Calculated properties

[MS1] AuK3Sn4 [Pmmn, orthorhombic], antimony replacing tin (SbSn) (site 2 of 2), 1 out of 16 (remark: doubtful): calculated widest gap near the Fermi level = 0.266 eV
[PET-OMat-S (machine-learned potential)] Al3Ga5P8 [Cm, monoclinic], germanium replacing phosphorus (GeP) (site 4 of 8), 1 out of 16: substitution energy = 1.68 eV
[r2SCAN meta-GGA] Cd3Hg2S6Zn [P3m1, trigonal], neutral missing sulfur atom (VS) (next to 3 Cd and 1 Hg), 48-atom supercell: mean outward shift of the defect site's first shell of neighbours = -0.290 Å, largest shift of a host atom = 1.413 Å
[HSE12] HfSnPtS6, Bi substituting for Pt in a sheet, 1 in 4 (remark: doubtful): net spin moment of the cell = 1 μB